{"formula": "In2AlNP2", "sg": "P3m1", "xc": "LDA", "remark": "doubtful: it includes the strain energy of another functional's geometry", "ΔHf [eV atom⁻¹]": -0.23}
{"formula": "CoNi2Fe", "sg": "P4/mmm", "xc": "r2SCAN", "remark": "doubtful: it includes the strain energy of another functional's geometry", "ΔHf [eV atom⁻¹]": -0.11}
{"formula": "CoFe", "sg": "P-6m2", "xc": "SevenNet-0 (machine-learned potential)", "ΔHf [eV atom⁻¹]": -0.09}
{"formula": "monoclinic InSe", "sg": "C2/m", "xc": "PET-OMat-S+D3(BJ) (machine-learned potential)", "ΔHf [eV atom⁻¹]": -0.49, "lab value": "InSe (phase not stated): formation enthalpy = -28.2 kcal/mol (298 K, combustion calorimetry)"}
{"formula": "SnSi5Ge6", "sg": "P3m1", "xc": "LDA", "ΔHf [eV atom⁻¹]": 0.06}
{"formula": "InGaNAs", "sg": "P3m1", "xc": "PBE", "ΔHf [eV atom⁻¹]": -0.07}
{"formula": "CoGe2", "sg": "P-3m1", "xc": "AM05", "remark": "doubtful: it includes the strain energy of another functional's geometry", "ΔHf [eV atom⁻¹]": -0.04}
{"formula": "ordered AlSe0.5S0.5", "sg": "R3m", "xc": "PBEsol+D3", "ΔHf [eV atom⁻¹]": -0.78}
{"formula": "ordered Fe2Co3Al0.5Ga0.5", "sg": "I4/mmm", "xc": "PET-OMat-S (machine-learned potential)", "ΔHf [eV atom⁻¹]": -0.19}
{"formula": "W2MoSiGe5", "sg": "C2", "xc": "revTPSS", "remark": "doubtful: it includes the strain energy of another functional's geometry", "ΔHf [eV atom⁻¹]": -0.17}
{"formula": "Na4AgCl3Br2", "sg": "Immm", "xc": "PBEsol", "ΔHf [eV atom⁻¹]": -1.49}
{"formula": "Cs2SiAs2", "sg": "Ibam", "xc": "MACE-MPA-0 (machine-learned potential)", "ΔHf [eV atom⁻¹]": -0.47}